First-principles data

## SiCl4 on 1 ML fcc-site H preadsorbed on Co(0001), molecular adsorbate, areal density 1.19 nm⁻²
r²SCAN+rVV10 results
d_min(Cl_ads···Co_surf), nonbonded: 3.85 Å
largest change in silicon-chlorine bond length on adsorption: 0.001 Å